Simulation summary

HfMoN2 (space group P-6m2) / SevenNet-0 (machine-learned potential) (remark: doubtful: it relaxed to a cell whose proportions differ from the given one's by over 8%) / Hill shear modulus: 72.18 GPa / modulus of elasticity (Hill average): 200.6 GPa / stiffness matrix element C11: 345.0 GPa / stiffness matrix element C12: 217.8 GPa / stiffness matrix element C13: 327.9 GPa / stiffness matrix element C33: 567.8 GPa
IrPb4 (space group P4/nbm) / PET-MAD-S 1.6 (machine-learned potential) / Hill shear modulus: 19.85 GPa / modulus of elasticity (Hill average): 51.99 GPa / stiffness matrix element C11: 85.14 GPa / stiffness matrix element C12: 40.30 GPa / stiffness matrix element C13: 28.07 GPa / stiffness matrix element C33: 58.69 GPa
ordered Ba0.5Ca0.5Te2 (space group P4/nbm) / PBEsol / Hill shear modulus: 20.22 GPa / modulus of elasticity (Hill average): 51.36 GPa / stiffness matrix element C11: 59.34 GPa / stiffness matrix element C12: 39.04 GPa / stiffness matrix element C13: 21.32 GPa / stiffness matrix element C33: 56.49 GPa
AlInN2 (space group P4/mmm) / LDA / Hill shear modulus: 147.7 GPa / modulus of elasticity (Hill average): 362.1 GPa / Poisson's ratio (Hill): 0.225 / longitudinal acoustic velocity (polycrystalline average): 7.905 km s⁻¹ / transverse sound velocity v_t of the polycrystalline aggregate: 4.707 km s⁻¹ / Debye temperature Θ_D from the average sound velocity: 706.9 K
ordered Pd2In0.5Ga2.5 (space group Cm) / SevenNet-l3i5 (machine-learned potential) / Hill shear modulus: 14.78 GPa / modulus of elasticity (Hill average): 42.22 GPa / highest Γ-point phonon frequency of the simulation cell: 199.6 1/cm / mixing enthalpy with respect to P-3m1 Pd2In3 and P-3m1 Pd2Ga3: 4.956 meV/atom / Poisson's ratio (Hill): 0.428 / longitudinal acoustic velocity (polycrystalline average): 3.738 km s⁻¹
Co3Cu4 (space group Imm2) / PET-OMat-S (machine-learned potential) / Hill shear modulus: 63.07 GPa / modulus of elasticity (Hill average): 167.8 GPa / Poisson's ratio (Hill): 0.330 / longitudinal acoustic velocity (polycrystalline average): 5.266 km s⁻¹ / transverse sound velocity v_t of the polycrystalline aggregate: 2.651 km s⁻¹ / Debye temperature Θ_D from the average sound velocity: 393.4 K
Fe2AlCd11 (space group Cm) / MACE-MPA-0 (machine-learned potential) / Hill shear modulus: 16.46 GPa / modulus of elasticity (Hill average): 44.66 GPa / highest Γ-point phonon frequency of the simulation cell: 280.4 1/cm / mixing enthalpy with respect to Cmcm FeAl6 and Cmcm FeCd6: 34.51 meV/atom / Poisson's ratio (Hill): 0.357 / longitudinal acoustic velocity (polycrystalline average): 3.058 km s⁻¹
Mg2Hg4S2Te3Se (space group P1) / HSE06 / Hill shear modulus: 16.08 GPa / modulus of elasticity (Hill average): 43.15 GPa / mixing enthalpy with respect to Cm MgHg2STe2 and Cm MgHg2SSe2: -2.317 meV/atom / Poisson's ratio (Hill): 0.341 / longitudinal acoustic velocity (polycrystalline average): 3.249 km s⁻¹ / transverse sound velocity v_t of the polycrystalline aggregate: 1.595 km s⁻¹
AgCu9 (space group C2/m) / EAM (force field) / Hill shear modulus: 43.28 GPa / modulus of elasticity (Hill average): 117.8 GPa / Poisson's ratio (Hill): 0.361 / longitudinal acoustic velocity (polycrystalline average): 4.675 km s⁻¹ / transverse sound velocity v_t of the polycrystalline aggregate: 2.182 km s⁻¹ / Debye temperature Θ_D from the average sound velocity: 315.9 K
SrCo2Sb2 (space group I4/mmm) / PET-OMat-S (machine-learned potential) / Hill shear modulus: 33.49 GPa / modulus of elasticity (Hill average): 85.58 GPa / stiffness matrix element C11: 127.7 GPa / stiffness matrix element C12: 39.01 GPa / stiffness matrix element C13: 43.84 GPa / stiffness matrix element C33: 80.76 GPa
Mg2CdHgTe4 (space group I-4) / PBEsol / Hill shear modulus: 12.58 GPa / modulus of elasticity (Hill average): 34.06 GPa / stiffness matrix element C11: 48.47 GPa / stiffness matrix element C12: 33.47 GPa / stiffness matrix element C13: 33.75 GPa / stiffness matrix element C33: 49.59 GPa
CdZnS2 (space group I-42d) / r2SCAN / Hill shear modulus: 25.22 GPa / modulus of elasticity (Hill average): 67.54 GPa / stiffness matrix element C11: 91.53 GPa / stiffness matrix element C12: 60.65 GPa / stiffness matrix element C13: 60.04 GPa / stiffness matrix element C33: 85.66 GPa
Sn2Cd2PbSeTe4 (space group Cmmm) / PET-OMAD-S (machine-learned potential) / Hill shear modulus: 21.25 GPa / modulus of elasticity (Hill average): 55.14 GPa / highest Γ-point phonon frequency of the simulation cell: 153.7 1/cm / Poisson's ratio (Hill): 0.298 / longitudinal acoustic velocity (polycrystalline average): 3.200 km s⁻¹ / transverse sound velocity v_t of the polycrystalline aggregate: 1.718 km s⁻¹
La4PdPtN4 (space group Cmmm) / SevenNet-l3i5 (machine-learned potential) / Hill shear modulus: 41.51 GPa / modulus of elasticity (Hill average): 111.0 GPa / highest Γ-point phonon frequency of the simulation cell: 535.6 1/cm / mixing enthalpy with respect to I4/mmm La2PtN2 and I4/mmm La2PdN2: -1.744 meV/atom / Poisson's ratio (Hill): 0.337 / longitudinal acoustic velocity (polycrystalline average): 4.514 km s⁻¹
CdHg3STe3 (space group Amm2) / r2SCAN / Hill shear modulus: 13.25 GPa / modulus of elasticity (Hill average): 36.07 GPa / Poisson's ratio (Hill): 0.361 / longitudinal acoustic velocity (polycrystalline average): 2.924 km s⁻¹ / transverse sound velocity v_t of the polycrystalline aggregate: 1.365 km s⁻¹ / Debye temperature Θ_D from the average sound velocity: 142.7 K
TaMoNiAl (space group F-43m) / HISS / Hill shear modulus: 106.9 GPa / modulus of elasticity (Hill average): 274.0 GPa / stiffness matrix element C11: 359.1 GPa / stiffness matrix element C12: 134.0 GPa / stiffness matrix element C44: 103.3 GPa / Poisson's ratio (Hill): 0.281
Ba2HfOS3 (space group Immm) / MACE-MPA-0 (machine-learned potential) / Hill shear modulus: 26.69 GPa / modulus of elasticity (Hill average): 69.78 GPa / Poisson's ratio (Hill): 0.307 / longitudinal acoustic velocity (polycrystalline average): 4.177 km s⁻¹ / transverse sound velocity v_t of the polycrystalline aggregate: 2.204 km s⁻¹ / Debye temperature Θ_D from the average sound velocity: 252.9 K
Al3BAs2P2 (space group Cm) / PBEsol / Hill shear modulus: 51.83 GPa / modulus of elasticity (Hill average): 130.3 GPa / highest Γ-point phonon frequency of the simulation cell: 630.4 1/cm / mixing enthalpy with respect to Cm Al3BAs4 and Cm Al3BP4: -5.976 meV/atom / Poisson's ratio (Hill): 0.257 / Vickers hardness (empirical model): 7.826 GPa
MgZnSi2Sb2As2 (space group C2) / HSE06 / Hill shear modulus: 32.18 GPa / modulus of elasticity (Hill average): 81.74 GPa / mixing enthalpy with respect to I212121 MgSiSbAs and I212121 ZnSiSbAs: 9.641 meV/atom / Poisson's ratio (Hill): 0.270 / longitudinal acoustic velocity (polycrystalline average): 4.829 km s⁻¹ / transverse sound velocity v_t of the polycrystalline aggregate: 2.711 km s⁻¹
copper niobate (space group P-1) / MACE-MPA-0 (machine-learned potential) (remark: not the ground state) / Hill shear modulus: 45.56 GPa / modulus of elasticity (Hill average): 117.7 GPa / Poisson's ratio (Hill): 0.291 / longitudinal acoustic velocity (polycrystalline average): 5.625 km s⁻¹ / transverse sound velocity v_t of the polycrystalline aggregate: 3.054 km s⁻¹ / Debye temperature Θ_D from the average sound velocity: 431.0 K
Ge2Si7C (space group Imm2) / PBEsol / Hill shear modulus: 59.93 GPa / modulus of elasticity (Hill average): 149.6 GPa / Poisson's ratio (Hill): 0.248 / Vickers hardness (empirical model): 9.050 GPa
Mg6Ir4ZnCdSi4 (space group Cm) / MACE-MPA-0 (machine-learned potential) / Hill shear modulus: 60.09 GPa / modulus of elasticity (Hill average): 155.3 GPa / highest Γ-point phonon frequency of the simulation cell: 348.0 1/cm / mixing enthalpy with respect to P3m1 Mg3Ir2ZnSi2 and P3m1 Mg3Ir2CdSi2: 2.364 meV/atom / Poisson's ratio (Hill): 0.292 / longitudinal acoustic velocity (polycrystalline average): 5.213 km s⁻¹
Sr3Al2SnO9 (space group P-3m1) / SevenNet-0 (machine-learned potential) / Hill shear modulus: 59.44 GPa / modulus of elasticity (Hill average): 157.3 GPa / stiffness matrix element C11: 226.3 GPa / stiffness matrix element C12: 107.7 GPa / stiffness matrix element C13: 111.1 GPa / stiffness matrix element C33: 224.7 GPa
zinc-blende beryllium polonide / PET-MAD-S 1.6 (machine-learned potential) / Hill shear modulus: 32.24 GPa / modulus of elasticity (Hill average): 78.88 GPa / stiffness matrix element C11: 78.12 GPa / stiffness matrix element C12: 32.23 GPa / stiffness matrix element C44: 40.49 GPa / Poisson's ratio (Hill): 0.223
Ag2ClBr (space group I-42d) / PBEsol / Hill shear modulus: 3.07 GPa / modulus of elasticity (Hill average): 8.97 GPa / stiffness matrix element C11: 39.42 GPa / stiffness matrix element C12: 36.74 GPa / stiffness matrix element C13: 37.10 GPa / stiffness matrix element C33: 40.34 GPa
Mg2Pd3As2 (space group C2/m) / MACE-MPA-0 (machine-learned potential) (remark: doubtful: it relaxed to a cell whose proportions differ from the given one's by over 8%) / Hill shear modulus: 23.80 GPa / modulus of elasticity (Hill average): 65.26 GPa / Poisson's ratio (Hill): 0.371 / longitudinal acoustic velocity (polycrystalline average): 4.003 km s⁻¹ / transverse sound velocity v_t of the polycrystalline aggregate: 1.812 km s⁻¹ / Debye temperature Θ_D from the average sound velocity: 236.8 K
Y2O2BrI (space group P4mm) / MACE-MPA-0+D3(BJ) (machine-learned potential) (remark: doubtful: it relaxed to a cell whose proportions differ from the given one's by over 8%) / Hill shear modulus: 39.34 GPa / modulus of elasticity (Hill average): 95.73 GPa / stiffness matrix element C11: 146.1 GPa / stiffness matrix element C12: 33.72 GPa / stiffness matrix element C13: 28.76 GPa / stiffness matrix element C33: 67.20 GPa
Al2Mo5 (space group R-3m) / EAM (force field) / Hill shear modulus: 73.73 GPa / modulus of elasticity (Hill average): 193.1 GPa / stiffness matrix element C11: 270.0 GPa / stiffness matrix element C12: 119.5 GPa / stiffness matrix element C13: 117.2 GPa / stiffness matrix element C33: 270.3 GPa
BaIn6Al2 (space group P4/mmm) / MACE-MPA-0 (machine-learned potential) (remark: doubtful: it relaxed to a cell whose proportions differ from the given one's by over 8%) / Hill shear modulus: 4.46 GPa / modulus of elasticity (Hill average): 12.82 GPa / stiffness matrix element C11: 45.66 GPa / stiffness matrix element C12: 27.79 GPa / stiffness matrix element C13: 30.40 GPa / stiffness matrix element C33: 43.68 GPa
Cd8TeSe4S3 (space group P3m1) / Stillinger-Weber (force field) / Hill shear modulus: 32.59 GPa / modulus of elasticity (Hill average): 81.57 GPa / stiffness matrix element C11: 99.93 GPa / stiffness matrix element C12: 34.38 GPa / stiffness matrix element C13: 29.91 GPa / stiffness matrix element C33: 104.2 GPa
CaMnFeSi2 (space group I-4m2) / MACE-MPA-0 (machine-learned potential) / Hill shear modulus: 56.44 GPa / modulus of elasticity (Hill average): 140.9 GPa / stiffness matrix element C11: 150.2 GPa / stiffness matrix element C12: 61.48 GPa / stiffness matrix element C13: 64.58 GPa / stiffness matrix element C33: 158.6 GPa
CoRh4PtNi2 (space group Cm) / PET-OMat-S (machine-learned potential) / Hill shear modulus: 108.5 GPa / modulus of elasticity (Hill average): 275.2 GPa / highest Γ-point phonon frequency of the simulation cell: 260.2 1/cm / mixing enthalpy with respect to Cm Co5PtNi2 and Cm Rh5PtNi2: 12.73 meV/atom / Poisson's ratio (Hill): 0.269 / longitudinal acoustic velocity (polycrystalline average): 5.283 km s⁻¹